First-principles data

Within r²SCAN+D3(BJ), the (001) surface of rock-salt RbCl (space group Fm-3m) (9.8 Å film) (remark: doubtful: it includes the strain energy of another functional's geometry) is found to have a surface energy of 0.19 J/m2.

the (100) Hf3Ge2 surface (space group P4/mbm, #127) (t_film = 14.2 Å) was studied in PBEsol, where its surface energy equals 2.37 J/m2.

Within PBE, the (11-20) ordered Mg0.5Zn0.5O surface (space group P3m1, #156) (t_film = 9.9 Å) is found to have a surface energy of 1.10 J/m2.

Within MACE-MPA-0 (machine-learned potential), the (001) orthorhombic TiNiSi surface (t_film = 10.5 Å) is found to have a surface energy of 2.47 J/m2.

Within PET-MAD-S 1.6 (machine-learned potential), the (11-20) Pb2SnS2Te surface (space group P3m1, #156) (t_film = 4.3 Å) is found to have a surface energy of 0.17 J/m2.

The (10-10) surface of wurtzite AlAs (space group P63mc) (10.5 Å film) was studied in PET-OMat-S (machine-learned potential), where its surface energy equals 0.63 J/m2.

the (111) nickel disilicide surface (space group Fm-3m, #225) (t_film = 18.7 Å) was studied in PBEsol, where its surface energy equals 1.24 J/m2.

The (001) surface of orthorhombic BaBr2 (space group Pnma) (9.9 Å film) was studied in PET-OMat-S (machine-learned potential), where its surface energy equals 0.14 J/m2.